DFT results

Task: estimate the mBJ result for Sc2Ga2AlN5 (C2/m) (on the lattice of Sc2In2AlN5).
Answer: m$_h$* (harmonic average over directions) 0.596 m_e